According to TASK, an O vacancy near the interface of Al2O3 on As-terminated GaAs(001) (4.0 Å into the amorphous Al2O3 from interface 1, the upper As-terminated (001) face of GaAs against Al2O3, at a site bonded to 3 Al) (remark: one site in one model; one charge is only metastable; not converged with the cell's size; the same calculation in HSE06 missed its lab check) has an E(+1/0) − E$_{V}$, with E$_{V}$ of GaAs of -0.36 eV.